DFT results

Li3Ta3OS2F12 (Cmcm) | r2SCANh | calculated lowest direct bandgap: 3.75 eV | calculated band gap with SOC: 3.55 eV | ρ: 3.64 g/cm3 | E<sub>hull</sub> (compound itself excluded from the hull): 57 meV per atom
Ga<sub>3</sub>Rh<sub>5</sub>O<sub>12</sub> (R3) | r2SCAN meta-GGA | ΔH<sub>f</sub>: -1.30 eV/atom
CuAu-ordered GaAlN<sub>2</sub> (P-4m2) | HISS | calculated bandgap energy E<sub>g</sub> from HISS: 5.08 eV | calculated E<sub>g</sub>^dir − E<sub>g</sub> (HISS): 0.00 eV
NbSI<sub>3</sub> (C2) | a switching path (energies and Berry phases in r2SCAN+rVV10) | ideal switching field: 8.4 MV/cm
In<sub>4</sub>As<sub>3</sub>P (Pmm2), (100) slab | r2SCAN+rVV10 | surface energy per unit area: 0.73 J m⁻²
InGaTeSe (R3m), temperature: 300 | Boltzmann equation in r2SCAN+rVV10 | r2SCAN BTE lattice thermal conductivity at 300 K, averaged over x, y and z: 8.66 W/(m K) | minimum over directions of the lattice thermal conductivity κ<sub>l</sub> at 300 K from r2SCAN Boltzmann transport: 1.51 W/(m K) | ratio of maximum to minimum directional lattice thermal conductivity at 300 K from the Boltzmann transport equation with the r2SCAN functional: 8.09 | mean fractional phonon linewidth at T = 300 K from r²SCAN Boltzmann transport calculations: 0.86 % | r2SCAN BTE coherent share of κ<sub>lat</sub> at 300 K: 0.36 %
HfTaP<sub>2</sub> (Imm2) | r2SCAN meta-GGA (remark: the magnetic order is undecided) | total magnetic moment per atom: 0.12 Bohr magnetons per atom
Ti<sub>4</sub>As<sub>3</sub> (I-43d) | DFT (PBEsol) | ΔH<sub>f</sub>: -0.97 eV/atom